First-principles data

At the PBE level, a substitutional antimony impurity at the silicon site (10-fold site) in rhombohedral CuGe2PdSi2 (space group #160) (1-in-8 replacement) shows a substitution energy of 0.2 eV.